First-principles data

Ag2MnTeO6 (R3) was studied in r²SCAN+U, where its net moment equals 0.30 μB/atom.
Within r²SCAN, orthorhombic Bi₄Ti₃Pr (Fmmm) is found to have a density of 9.56 g/cm³, an energy above competing phases of -33 meV/atom and a states at Fermi level of 0.37 per eV per atom.
Within r²SCAN+U, with Eu²⁺ and U = 5 eV, tetragonal Eu₂GeO₄ (I4/mmm) is found to have a position of the lowest empty 4f level by r2SCAN+U of 12.8 eV and a position of the highest filled 4f level by r2SCAN+U of 2.3 eV.
monoclinic Y₂SrSe₄ (C2/m) was studied in HSEsol, where its volume equals 29.9 Å³/atom.
Within r²SCAN+rVV10, monoclinic AgLi₂F₅ (C2/c) is found to have a volume of 11.4 Å³/atom.
monoclinic BeSi₂N₂Br₄ (P2₁) was studied in r²SCAN, where its energy of formation equals -1.11 eV/atom.
tetragonal AlCd₂CuSe₄ (I4̄2m) was studied in r²SCANh, where its net moment equals 0.00 μB/atom.
When SbTeI (orthorhombic) is measured, the density is 5.96 g/cm³ (X-ray density). Within r²SCAN+rVV10, SbTeI (C2/m) is found to have a density of 5.84 g/cm³, an energy above competing phases of -27 meV/atom and a cohesive energy of 2.51 eV/atom.
orthorhombic Al₂TlKO₄ (P222₁) was studied in r²SCAN, where its volume equals 14.8 Å³/atom.
Within r²SCAN, tetragonal Rh₂YB₂C (I4/mmm) (spin polarization neglected) is found to have a density of 7.42 g/cm³, a cohesive energy of 6.51 eV/atom and a states at Fermi level of 0.334 per eV per atom.
Within r²SCAN, CuAlS2 (Cmmm) is found to have an energy of formation of -0.91 eV/atom.
orthorhombic Bi₂PdCs₂ (Cmcm) was studied in r²SCAN+rVV10, where its volume equals 39.9 Å³/atom.
half-Heusler BiPdGd was studied in GGA-PBE, where its largest atomic moment equals 6.96 μB, its magnetisation equals 0.00 T, its size of the spin polarisation at Fermi level equals 0.0 % and its lead of parallel spins over the best other order equals -4 meV per magnetic atom.
tetragonal InAgRb₂Br₆ (I4/m) was studied in r²SCAN+rVV10, where its volume equals 31.7 Å³/atom.
Measurements on YNbO4 (C2/c) find a band gap of 4.1 eV. orthorhombic yttrium orthoniobate (Ima2) was studied in r²SCAN+U, where its calculated band gap equals 3.43 eV.
Within r²SCAN+rVV10, monoclinic dysprosium metaborate (C2/c) is found to have an energy of formation of -3.03 eV/atom.
trigonal aluminum cesium sulfate (P3̄m1) was studied in r²SCAN, where its density equals 3.16 g/cm³, its energy above competing phases equals 31 meV/atom and its cohesive energy equals 4.75 eV/atom.
Co3Fe2TiO8 (R-3m) was studied in r²SCAN, where its largest atomic moment equals 3.57 μB, its magnetisation equals 0.08 T and its lead of parallel spins over the best other order equals -170 meV per magnetic atom.
RhO(OH) (Pna21) was studied in r²SCAN+D4, where its volume equals 8.2 Å³/atom.
orthorhombic In₃Ni₅ (Cmcm) was studied in r²SCAN, where its density equals 9.27 g/cm³, its cohesive energy equals 3.92 eV/atom and its states at Fermi level equals 0.451 per eV per atom.
rhombohedral Ba₂TlCsI₆ (R3) was studied in GGA-PBE, where its density equals 4.03 g/cm³, its energy above competing phases equals 19 meV/atom and its cohesive energy equals 2.97 eV/atom.
orthorhombic LiMo₂O₉As (Pmmn) was studied in r²SCANh, where its calculated least direct gap equals 4.06 eV, its density equals 3.80 g/cm³ and its energy above competing phases equals 13 meV/atom.
Within HSE, orthorhombic BaLiBr₂Cl (Cmcm) is found to have a calculated band gap of 5.36 eV.
Within r²SCAN+rVV10, rhombohedral OsCs₂O₄Cl₂ (R3m) is found to have a volume of 28.6 Å³/atom.